r2SCAN+SOC predicts that the (001) surface of SrZnGa2 in Cmcm (6.7 Å film) (remark: doubtful: it includes the strain energy of another functional's geometry) has a surface formation energy of 0.61 J m-2.